Calculated properties

r2SCAN predicts that SrVTeO6 in P312 has a mean electron effective mass of 16.00 m_e.
r2SCAN predicts that RhAsS in Pmn2_1 has a mean electron effective mass of 0.46 m_e.
r2SCAN gives BiTa7O19 (bismuth tantalum oxide) in P6_322 a mean electron effective mass of 2.80 m_e.
r2SCAN+U gives SrCoAs2O7 in P2_1/c a mean electron effective mass of 0.51 m_e.
r2SCAN+rVV10 predicts that Rb2KTaSe4 (rubidium potassium tantalum selenide) in I-42m has a mean electron effective mass of 1.00 m_e.
r2SCAN+U predicts that Sr3LaFe2Ta2O12 in P1 has a mean electron effective mass of 3.70 m_e.
r2SCAN gives MgHfN2 (magnesium hafnium nitride) in R-3m a mean electron effective mass of 0.37 m_e.
r2SCAN+U+rVV10 predicts that RbAg2MnCl6 (rubidium silver manganese chloride) in P-1 has a mean electron effective mass of 13.00 m_e.
r2SCAN+rVV10 gives C10H14AgNO6S in P21 a mean electron effective mass of 15.00 m_e.
r2SCAN+rVV10 predicts that CaZnBr4 in Cmcm has a mean electron effective mass of 0.48 m_e.
r2SCAN predicts that Na2Tl2B10O17 in C2/c has a mean electron effective mass of 3.20 m_e.
r2SCAN gives Pu(SeO3)2 in P21/c a mean electron effective mass of 24.00 m_e.